DFT results

HSE gives a lithium-for-yttrium substitution in YAG (Al₅Y₃O₁₂) (Ia3̄d) a d_min(Li–O), q = -1 of 1.99 Å, a Li dopant offset from the lattice site at q = -1 of 0.68 Å, a d_min(Li–O), q = -2 of 2.32 Å and a Li dopant offset from the lattice site at q = -2 of 0.03 Å. HSE gives Li on Ti's site in rhombohedral BaTiO3 (R3m) (remark: this charge state isn't settled) a d_min(Li–O), q = +1 of 1.86 Å, a Li dopant offset from the lattice site at q = +1 of 0.64 Å, a d_min(Li–O), q = 0 of 1.89 Å, a Li dopant offset from the lattice site at q = 0 of 0.60 Å, a d_min(Li–O), q = -3 of 2.17 Å and a Li dopant offset from the lattice site at q = -3 of 0.18 Å. HSE predicts that an interstitial lithium atom in orthorhombic ZrPbO₃ has a d_min(Li–O), q = +1 of 2.00 Å.